First-principles data

formula & symmetry & theory & remark & ΔH$_{mix}$ relative to Sn$_{3}$Si$_{4}$C$_{3}$ (Cm) and Ge$_{3}$Si$_{4}$C$_{3}$ (Cm) [meV per atom] \\
\hline
SnGe$_{2}$Si$_{4}$C$_{3}$ & Cm & HSE12 & doubtful: it includes the strain energy of another functional's geometry & 8.234 \\